Computed values

- gas-phase dissociative ionization e⁻ + IrCp(C2H4)2 → IrCp(C2H4)⁺ + C2H4 + 2 e⁻: B2GP-PLYP-D3(BJ)//ωB97X-D3(BJ) (remark: not checked against measurements) thermochemical threshold energy at 0 K 9.14 eV